First-principles data

crystal	symmetry	method	isochoric specific heat at 298 K [J/(g K)]
In2F3	C2/m	r²SCAN	0.401
MgRb4F6	R-3c	r²SCAN	0.524
Zn(AsF6)2 (zinc hexafluoroarsenate)	P-1	r²SCAN+rVV10	0.652
C4H11GaN2S2	P2_1/c	r²SCAN+rVV10	0.806
ZrCa2O4	Pbam	r²SCAN	0.593
K3PO4 (potassium orthophosphate)	Pnma	r²SCAN	0.719
C6H12N2S2	P2_1/c	r²SCAN+rVV10	1.02
VSbSe3	Pnma	r²SCAN+rVV10	0.288